DFT results

Formula & System & Method & Remark & Energy of the segregated solute minus that of the solute on a substitutional site in bulk CuAl2 [eV] \\
\hline
cobalt substituting for aluminum at the Σ5 (310)[001] symmetric tilt grain boundary in θ-CuAl2 & one Al atom replaced by solute per 0.91 nm² of GB, 2.2 Å from the boundary plane & r2SCAN meta-GGA & not checked against measurements & -0.13 \\